Computed values

formula, space group, system, observed, theory, remark, result
cadmoselite (CdSe), -, "(10-10) face, 7.5 Å thick film", CdSe (P63mc): electron affinity = 4.95 eV (approximate value), WC, -, electron affinity χ 4.27 eV
TiRuO4, Cmmm, -, -, GGA-PBE, -, unit-cell parameter a 6.547 angstrom; lattice parameter b 6.662 angstrom; c 2.968 angstrom
Ti2CN (100), Pmmn, 9.0 Å thick film, -, DFT-LDA, -, DOS near EF (about ±0.2 eV) 0.435 states/eV per atom
Y2ScIn3N6, C2, "C substituting for N (site 3 of 3), 5.56% C", -, WC, -, calculated largest energy gap near the Fermi level 1.074 eV; calculated E_LUMO − E_HOMO 0.000 eV
GeSb2Se4, R-3m, -, -, GGA-PBE, doubtful, DOS near EF (about ±0.2 eV) 0.283 states/eV per atom
GaAl5P6, Cm, "neutral Al vacancy (site 1 of 5), 36-atom cell", -, GGA-PBE, "doubtful: the moment doesn't fit the electron count, so bands are partly filled on this k-mesh", net μ_spin per cell 1.222 μ_B; largest local spin magnetic moment μ_spin 0.257 μ_B
Ga6AsN5, P31m, -, -, GGA-PBE, -, unit-cell parameter a 5.816 angstrom; c 5.460 angstrom
bridgmanite (MgSiO3), -, "(100) face, 4.9 Å thick film", -, PET-MAD-S 1.6 (machine-learned potential), -, surface energy σ 1.28 J/m2
CuGa2SiN4, P-6m2, -, -, GGA-PBEsol, -, DOS near EF (about ±0.2 eV) 0.172 states/eV per atom
ScHfRu2, P4/mmm, -, -, PET-OMAD-S (machine-learned potential), without LO-TO splitting, maximum zone-center phonon frequency (no LO-TO splitting) 286 cm-1
MoW3Se12, P4, -, -, PBE+D3(BJ), doubtful: the gap is so narrow that the bands may be inverted, me* 0.32 m₀
AlB2-type NbB2 (11-20), -, 7.7 Å thick film, -, GGA-PBEsol, doubtful, DOS near EF (about ±0.2 eV) 0.248 states/eV per atom
BiSbS2I2, Pmc21, "2D slab, number of layers: 2", -, PBE+D3(BJ), -, electron affinity χ 4.57 eV
hexagonal WSi2, P6222, "N substituting for Si, 16.7% N", -, r²SCAN, -, c 6.516 angstrom; average of the 10 shortest interatomic distances from the doping site 2.576 angstrom; atomic volume change ΔΩ/Ω0 -1.775 %
CuAl, P-6m2, "point defect In_Cu, sublattice concentration 1/18", -, r²SCAN, -, unit-cell parameter a 2.780 angstrom; c 4.090 angstrom; average of the 12 shortest interatomic distances from the doping site 2.791 angstrom; atomic volume change ΔΩ/Ω0 3.275 %
In3P2As, Imm2, "(010) surface, 12.6 Å film", -, GGA-PBEsol, -, surface energy σ 0.68 J/m2
CoNi2Si6 (11-20), P-3m1, 3.8 Å thick film, -, GGA-PBEsol, -, work function φ 4.69 eV
Ta2VC3, Immm, "(010) surface, 6.5 Å film", -, r²SCAN, -, work function φ 3.63 eV
AlInSb2, P-4m2, -, -, PBE0, doubtful: it includes the strain energy of another functional's geometry, mixing enthalpy with respect to F-43m InSb and F-43m AlSb 7.020 meV/atom
SrInAl2Sb (11-20), P3m1, 9.0 Å thick film, -, PET-OMAD-S (machine-learned potential), -, surface energy σ 0.47 J/m2
SnGeSSe, R3m, "(11-20) surface, 6.0 Å film", -, r²SCAN, -, surface energy σ 0.32 J/m2
Co4HfZrSi4, Cmmm, -, -, GGA-PBEsol, -, ΔHf -0.85 eV/atom
WO2, P63/mmc, "2D slab, number of layers: 2", -, GGA-PBE, -, electron affinity χ 5.08 eV
chalcopyrite CdGeP2 (110), I-42d, 6.1 Å thick film, "CdGeP2 (chalcopyrite, I-42d): band gap = 1.72 eV (300 K, direct, undoped)", HSE06@PBE, -, calculated bandgap energy 1.27 eV